AlN (P6_3/mmc) was studied in DFT-LDA, where its calculated E_g equals 4.85 eV. As measured, AlN (phase not stated) has a band gap of 6.2 eV (extrapolated to 0 K, Varshni fit).
MgZnO2 (I41/amd) was studied in r²SCAN, where its lowest Γ-point phonon frequency excluding acoustic modes (imaginary reported as negative) equals 164.8 1/cm.